DFT results

formula	system	functional	remark	result
hydrogen-terminated Si(110) surface	reaction AsH3(g) + H* → AsH2* + H2(g) (exchange with a surface group; the two bonds swap partners) at a surface Si atom, cell cross-section 1.25 nm² parallel to the surface	transition-state theory on ωB97M-V//r2SCAN+rVV10	not checked against measurements	log10(rate/s⁻¹) per free site from the gas at 1 Torr, 400 °C -14.1; log10(rate/s⁻¹) per free site from the gas at 1 Torr, 600 °C -10.1; log10(rate/s⁻¹) per free site from the gas at 1 Torr, 800 °C -7.5; log10(rate/s⁻¹) per free site from the gas at 1 Torr, 1000 °C -5.7
dimerized Si0.5Ge0.5(100)-(2×1) with all dimer atoms singly capped by chlorine	etch step (*Ge)2(*GeCl)SiCl + HCl(g) → (*Ge)2SiCl2 + *GeHCl (HCl breaking the Si-Ge dimer bond), central Si with r(Si–Cl) = 2.04 Å and r(Si–Ge) = 2.38, 2.39, 2.46 Å before reaction, scissile bond 2.46 Å, A_cell = 1.22 nm²	transition-state theory on r2SCAN+rVV10	this method missed its lab check on barriers; one random arrangement of the alloy	log10(r/s⁻¹) for barrier crossing per vacant site from the gas at 1 Torr and 25 °C -22.3; log10(r/s⁻¹) for barrier crossing per vacant site from the gas at 1 Torr and 250 °C -11.5; log10(r/s⁻¹) for barrier crossing per vacant site from the gas at 1 Torr and 600 °C -5.6; log10 of the rate constant in s⁻¹ for reaction from the adsorbed state at 25 °C -15.8; log10 of the rate constant in s⁻¹ for reaction from the adsorbed state at 250 °C -4.1
β-Si3N4(0001) surface with 6.0 NH2 and 6.0 NH groups per nm²	etch step (*N)2(*NH)SiF + H2(g) → (*N)2SiHF···*NH2 (H2 adding across the Si-N back bond (to *NH)), simulation cell with a 1.50 nm² cross-section parallel to the surface	transition-state theory on r2SCAN+rVV10	this method missed its lab check on barriers	log10(rate/s⁻¹) per free site, from the gas at 1 Torr and 25 °C -41.0; log10(rate/s⁻¹) per free site, from the gas at 1 Torr and 250 °C -21.8; log10(rate/s⁻¹) per free site, from the gas at 1 Torr and 600 °C -11.6
F-terminated α-cristobalite SiO2(101) (4.9 F nm⁻²)	etch step (*O)3SiF + H2O(g) → (*O)2SiF(OH) + *OH (H2O breaking the Si-O back bond), computational cell spanning 1.63 nm² in the surface plane	transition-state theory on HSE06-D3(BJ)//r2SCAN+rVV10 with a CCSD(T) cluster correction	r2SCAN+rVV10 missed its lab check on barriers	log10(r/s⁻¹) for barrier crossing per vacant site from the gas at 1 Torr and 25 °C -17.8; log10(r/s⁻¹) for barrier crossing per vacant site from the gas at 1 Torr and 250 °C -9.2; log10(r/s⁻¹) for barrier crossing per vacant site from the gas at 1 Torr and 600 °C -4.5; log10 of the rate constant in s⁻¹ for reaction from the adsorbed state at 25 °C -12.0; log10 of the rate constant in s⁻¹ for reaction from the adsorbed state at 250 °C -2.1